Calculated properties

1. AsCdGeP (I2<sub>1</sub>2<sub>1</sub>2<sub>1</sub>, No. 24): SCAN energy of mixing ΔE<sub>mix</sub> (reference states: CdGeP<sub>2</sub> and CdGeAs<sub>2</sub>, both in space group I-42d) 5.961 meV/atom